DFT results

r2SCAN+rVV10 gives a neutral $\mathrm{v_{Te}}$ center in Li$_5$InAs$_2$Te in #119 (tellurium chemical potential at its upper limit) a defect formation energy of 4.1 eV.